Simulation summary

Ni2MoGe3 [Pmc21], (110) surface, 9.8 Å film by PBEsol => surface energy per unit area 2.02 J m-2
tetragonal ScZrTaO<sub>6</sub> [P4<sub>2</sub>nm], (100) facet, 7.2 Å slab by HISS+SOC (remark: doubtful: it includes the strain energy of another functional's geometry) => surface energy per unit area 1.36 J m-2
tetragonal ZrTaC<sub>2</sub> [P4/nmm], (100) facet, 9.6 Å slab by HISS (remark: doubtful: it includes the strain energy of another functional's geometry) => surface energy per unit area 3.66 J m-2
tetragonal Sc<sub>4</sub>TiIr<sub>5</sub> [P4/mmm], (110) facet, 6.5 Å slab by r2SCAN => surface energy per unit area 2.05 J m-2
tetragonal Ti<sub>2</sub>TaMn [P4/mmm], (110) facet, 8.4 Å slab by optB88-vdW (remark: doubtful: it includes the strain energy of another functional's geometry) => surface energy per unit area 2.28 J m-2
monoclinic KAsF<sub>6</sub> [C2/m], (010) facet, 7.7 Å slab by LDA (remark: doubtful: it includes the strain energy of another functional's geometry) => surface energy per unit area 0.14 J m-2
Zr3Ir2RhGa3 [P-62m], (10-10) surface, 12.4 Å film by PET-OMat-S (machine-learned potential) => surface energy per unit area 1.93 J m-2
Ni3Sn-type Ti<sub>3</sub>In, (10-10) facet, 15.2 Å slab by r2SCAN => surface energy per unit area 1.81 J m-2
Ca2Mg6Y [P6/mmm], (10-10) surface, 7.9 Å film by PET-OMat-S (machine-learned potential) => surface energy per unit area 0.61 J m-2
rhombohedral TiCo<sub>3</sub> [R-3m], (0001) facet, 6.1 Å slab by PET-OMat-S (machine-learned potential) => surface energy per unit area 2.22 J m-2
HfTiNi2 [R-3m], (11-20) surface, 8.3 Å film by HSEsol (remark: doubtful: it includes the strain energy of another functional's geometry) => surface energy per unit area 2.20 J m-2
rhombohedral ZrInSeS [R3m], (11-20) facet, 5.4 Å slab by optB86b-vdW (remark: doubtful: it includes the strain energy of another functional's geometry) => surface energy per unit area 0.73 J m-2
ScSeS [P-1], (100) surface, 11.2 Å film by r2SCAN+SOC (remark: doubtful: it includes the strain energy of another functional's geometry) => surface energy per unit area 0.68 J m-2
tetragonal BaCuSeF [P4/nmm], (100) facet, 8.3 Å slab by HSE06 => surface energy per unit area 0.43 J m-2
Ti2TaGe [P4/mmm], (110) surface, 4.7 Å film by HSE06 (remark: doubtful: it includes the strain energy of another functional's geometry) => surface energy per unit area 2.00 J m-2
tetragonal HfTa<sub>4</sub>Si<sub>3</sub> [I4/mcm], (101) facet, 4.5 Å slab by r2SCAN+SOC (remark: doubtful: it includes the strain energy of another functional's geometry) => surface energy per unit area 2.11 J m-2